We ran optB88-vdW on Sr3Zn4Si2 (C2/m) (remark: doubtful: it includes the strain energy of another functional's geometry) and found that its ΔE_f is -0.43 eV per atom.
We ran r2SCAN on Ca4PbSeI2 (P2/m) and found that its ΔE_f is -1.51 eV per atom.
When Zr4PdPtNi2Si4 (Pm) is calculated with PBEsol, the ΔE_f is -0.89 eV per atom.
We ran PBEsol on CrGa (Fd-3m) and found that its ΔE_f is 0.14 eV per atom.
We ran PET-OMat-S (machine-learned potential) on InCr4NiSe8 (F-43m) and found that its ΔE_f is -0.49 eV per atom.
We ran revTPSS on Ti4FeC2N3 (R3m) (remark: doubtful: it includes the strain energy of another functional's geometry) and found that its ΔE_f is -1.11 eV per atom.
When SnTiO3 (R-3c) is calculated with r2SCAN, the ΔE_f is -2.40 eV per atom.
When Mn6Ge2P (P-62m) (FM) is calculated with HSE06 (remark: doubtful: it includes the strain energy of another functional's geometry), the ΔE_f is 0.23 eV per atom.
We ran SevenNet-0 (machine-learned potential) on Pd6InGe (Fmmm) and found that its ΔE_f is -0.33 eV per atom.
When SrCaNI (P-6m2) (ordered, space group P3m1, 0% unlike pairs) is calculated with HSE06, the ΔE_f is -1.22 eV per atom.
When Zn4Sn2SeTe5 (P3m1) is calculated with HSE06 (remark: doubtful: it includes the strain energy of another functional's geometry), the ΔE_f is -0.29 eV per atom.
We ran r2SCAN on Ba4SbTe2Cl (I4/mmm) and found that its ΔE_f is -2.01 eV per atom.
When GeC (P63/mmc) is calculated with LDA (remark: doubtful: it includes the strain energy of another functional's geometry), the ΔE_f is 0.92 eV per atom.
When U2Pd2Sn (P4/mbm) is calculated with HSE06 (remark: doubtful: it includes the strain energy of another functional's geometry), the ΔE_f is -0.79 eV per atom.
We ran r2SCAN on YPt2B2C (I4/mmm) and found that its ΔE_f is -0.72 eV per atom.
We ran PET-OMat-S (machine-learned potential) on CoAg6Al (P4/mmm) and found that its ΔE_f is 0.12 eV per atom.